First-principles data

WC gives Al1 As2 In2 Sb1 [Imm2] a calculated electronic band gap of 0.00 eV. LDA gives Ti4Si3Ge [P2/m] an electronic density of states near the Fermi level (within about 0.4 eV) of 0.583 states/eV per atom. GGA-PBE gives In1 Sn3 [I4/mmm] a heat of formation of 0.04 eV/atom. GGA-PBE predicts that a neutral Zn vacancy defect (Vac_Zn) (site 2 of 2) in Hf1 O6 Sn1 Zn2 [R3] (supercell size: 40 atoms) has a cell spin magnetic moment of 2 μ_B and a maximum site-projected spin moment of 0.205 μ_B.